According to DFT (r2SCAN), La12InSi6 (space group Im-3) has an EFG Vzz (La) of 10.9 ×10²¹ V/m², a lanthanum electric field gradient (EFG) asymmetry parameter of 0.49, an absolute value of the nuclear quadrupole coupling constant of lanthanum of 54.5 MHz, a highest ν_NQR(La) of 11.4 MHz, an EFG Vzz (In) of 0.00 ×10²¹ V/m² and an EFG Vzz (Si) of -1.96 ×10²¹ V/m².

According to r2SCAN+rVV10, Sn₄Sb₃ (space group No. 166) has a volume-normalized absorption cross section of a small nanosphere in water (400–700 nm) of 5.5 μm²/μm³ and a volume-normalized absorption cross section of a small nanosphere in water (700–1350 nm) of 1.4 μm²/μm³.